Calculated properties

Ge2In2La5 (Cmce) by r²SCAN -> average partial charge on lanthanum by Bader partitioning 1.24 e, average partial charge on indium by Bader partitioning -1.44 e, average partial charge on germanium by Bader partitioning -1.66 e
LaO2Rb (R-3m) by r²SCAN -> average partial charge on rubidium by Bader partitioning 0.80 e, average partial charge on lanthanum by Bader partitioning 2.05 e, average partial charge on oxygen by Bader partitioning -1.43 e
Au2La5NRh (Cmc21) by r²SCAN -> average partial charge on lanthanum by Bader partitioning 1.41 e, average partial charge on rhodium by Bader partitioning -1.71 e, average partial charge on gold by Bader partitioning -1.80 e, average partial charge on nitrogen by Bader partitioning -1.73 e
Ag5F8Sr (I-4m2) by r²SCAN -> average partial charge on silver by Bader partitioning 0.85 e, average partial charge on strontium by Bader partitioning 1.71 e, average partial charge on fluorine by Bader partitioning -0.75 e
AlP2Rb3 (Ibam) by r2SCAN+rVV10 -> average partial charge on rubidium by Bader partitioning 0.72 e, average partial charge on aluminum by Bader partitioning 2.05 e, average partial charge on phosphorus by Bader partitioning -2.11 e
Ba2GaIr2Sn3 (Cm) by r²SCAN -> average partial charge on barium by Bader partitioning 1.24 e, average partial charge on iridium by Bader partitioning -1.44 e, average partial charge on gallium by Bader partitioning 0.18 e, average partial charge on tin by Bader partitioning 0.07 e
Ba5Sn3 (I4/mcm) by r²SCAN -> average partial charge on barium by Bader partitioning 1.13 e, average partial charge on tin by Bader partitioning -1.89 e
Cs3SrV2F9 (P-3m1) by r2SCAN+U -> average partial charge on cesium by Bader partitioning 0.90 e, average partial charge on strontium by Bader partitioning 1.70 e, average partial charge on vanadium by Bader partitioning 1.62 e, average partial charge on fluorine by Bader partitioning -0.85 e
Cl4InMnRb (P21/m) by r2SCAN+U+rVV10 -> average partial charge on rubidium by Bader partitioning 0.88 e, average partial charge on manganese by Bader partitioning 1.39 e, average partial charge on indium by Bader partitioning 0.77 e, average partial charge on chlorine by Bader partitioning -0.76 e
monoclinic Cu2S3Si by r²SCAN -> average partial charge on copper by Bader partitioning 0.55 e, average partial charge on silicon by Bader partitioning 2.56 e, average partial charge on sulfur by Bader partitioning -1.22 e
BaRh3Si6 (Cmcm) by r²SCAN -> average partial charge on barium by Bader partitioning 1.21 e, average partial charge on rhodium by Bader partitioning -1.17 e, average partial charge on silicon by Bader partitioning 0.38 e
Ca5MnO33Pb9Si9 (P-6) by r2SCAN+U -> average partial charge on calcium by Bader partitioning 1.64 e, average partial charge on lead by Bader partitioning 1.38 e, average partial charge on manganese by Bader partitioning 1.58 e, average partial charge on silicon by Bader partitioning 3.30 e, average partial charge on oxygen by Bader partitioning -1.57 e
AsPt (P-3m1) by r²SCAN -> average partial charge on platinum by Bader partitioning -0.34 e, average partial charge on arsenic by Bader partitioning 0.34 e
BaP2Zn (I4/mmm) by r²SCAN -> average partial charge on barium by Bader partitioning 1.33 e, average partial charge on zinc by Bader partitioning 0.60 e, average partial charge on phosphorus by Bader partitioning -0.96 e
CeK3La3S8 (R-3m) by r2SCAN+rVV10 -> average partial charge on potassium by Bader partitioning 0.82 e, average partial charge on lanthanum by Bader partitioning 1.93 e, average partial charge on cerium by Bader partitioning 1.97 e, average partial charge on sulfur by Bader partitioning -1.28 e
Br6KU (Cc) by r2SCAN+rVV10 -> average partial charge on potassium by Bader partitioning 0.87 e, average partial charge on uranium by Bader partitioning 2.26 e, average partial charge on bromine by Bader partitioning -0.52 e
CaLa2RuSr (P4/mmm) by r²SCAN -> average partial charge on strontium by Bader partitioning 0.57 e, average partial charge on calcium by Bader partitioning 1.15 e, average partial charge on lanthanum by Bader partitioning 0.40 e, average partial charge on ruthenium by Bader partitioning -2.49 e
HfPd2Zn (I4/mmm) by r²SCAN -> average partial charge on hafnium by Bader partitioning 1.72 e, average partial charge on palladium by Bader partitioning -0.87 e, average partial charge on zinc by Bader partitioning 0.03 e
η-carbide-type OPt2Zr4 by r²SCAN -> average partial charge on zirconium by Bader partitioning 1.57 e, average partial charge on platinum by Bader partitioning -2.40 e, average partial charge on oxygen by Bader partitioning -1.48 e
Pd3SiSr (P4/nmm) by r²SCAN -> average partial charge on strontium by Bader partitioning 1.42 e, average partial charge on palladium by Bader partitioning -0.64 e, average partial charge on silicon by Bader partitioning 0.52 e
As2BiSr5 (I4/mcm) by r2SCAN+rVV10 -> average partial charge on strontium by Bader partitioning 1.30 e, average partial charge on bismuth by Bader partitioning -2.08 e, average partial charge on arsenic by Bader partitioning -2.03 e
RbIrCl6 (R-3m) by r2SCAN+rVV10 -> average partial charge on rubidium by Bader partitioning 0.88 e, average partial charge on iridium by Bader partitioning 1.39 e, average partial charge on chlorine by Bader partitioning -0.38 e
PdPtCu4 (Cmcm) by r²SCAN -> average partial charge on palladium by Bader partitioning -0.27 e, average partial charge on platinum by Bader partitioning -0.62 e, average partial charge on copper by Bader partitioning 0.22 e
V4OF11 (P1) by r2SCAN+U -> average partial charge on vanadium by Bader partitioning 2.20 e, average partial charge on oxygen by Bader partitioning -0.90 e, average partial charge on fluorine by Bader partitioning -0.72 e